Calculated properties

- IrAl (CsCl prototype), Σ3 (112)[1$\bar{1}$0] symmetric tilt GB, N interstitial, solute coverage of one atom per 0.88 nm²: RPBE (remark: not checked against measurements) Δ(2γ_int) per solute atom in the Rice-Wang model, solute at its most stable site on either fracture surface (negative = embrittling) -1.14 eV
- clean (0001) surface of ruthenium, reaction HfI4 → HfI3* + I* at a full inhibitor layer of (dimethylamino)trimethylsilane (bound by SiMe3(NMe2) → SiC5H14N* + ½ H2; 1.9 per nm²), lateral cell area 1.57 nm², under 10 Pa of gas: transition-state theory on rev-vdW-DF2//r2SCAN+rVV10 (remark: not checked against measurements; from a constrained structure, not a true saddle; other bonds change too; the inhibitors move aside, over an unknown barrier; the top may be a constrained point on the way into the layer; with estimated vibrations) lg(r$_{net}$ / s⁻¹) per site, competing pathways excluded, T = 150 °C 1.9, lg(r$_{net}$ / s⁻¹) per site, competing pathways excluded, T = 250 °C 1.4, lg(r$_{net}$ / s⁻¹) per site, competing pathways excluded, T = 350 °C 1.1
- amorphous indium gallium zinc oxide with an atomic ratio of In:Ga:Zn = 1:3:2, Ga atom (bonded to 4 O; 3.15 Å from the defect) at an O vacancy holding two H (charge 0; as two H on metals; the missing O was bonded to 2 Ga and 1 Zn; nearest metals Ga at 1.9 Å, Ga at 2.0 Å, Zn at 2.2 Å, Ga at 3.1 Å and Ga at 3.2 Å): HSE06 on r2SCAN geometries (remark: such values missed their lab check; a learned potential made the glass) ⁷¹Ga quadrupole coupling constant (C_Q) -9.6 MHz
- hexafluorobutadiene adsorbed on TiN(111), with a full layer of O in the places of the next N, and H on one O in three, non-dissociative adsorption, θ = 1.08 nm⁻²: r2SCAN+rVV10 (remark: an idealized termination; at best metastable, as a reacted form is lower in r2SCAN+rVV10) shortest O-H···F hydrogen bond length, from surface H to acceptor F 1.96 Å